At the r2SCAN+rVV10 level, a surface Cu atom (bonded to 9 Cu, and to Ge of the adsorbate; level with the adsorbate-free surface's top heavy atom; one of 3 alike) beside reacted GeCl2 (split into Ge (on Cu) and 2 × Cl (on Cu)) on clean Cu(111) (coverage 1.14 per nm²) (remark: other products may be lower) shows a shortest Cu-Cu bond distance of 2.47 Å, a longest Cu–Cu bond length of 2.62 Å and a Cu(surface)-Ge(adsorbate) bond distance of 2.36 Å.